DFT results

With HISS, we obtain for a near-interface V_S–O defect in an a-HfO₂/ML MoS₂ stack (1.5 Å into the monolayer MoS2 from interface 1) (remark: one site in one model; not checked against measurements) a ΔE_pass vs. O₂ molecules, Fermi level at the monolayer MoS₂ midgap (exothermic < 0) of -4.10 eV and a passivation reaction energy (negative if exothermic) from H2O, releasing H2 (Fermi level at mid-gap of monolayer MoS2) of -1.34 eV.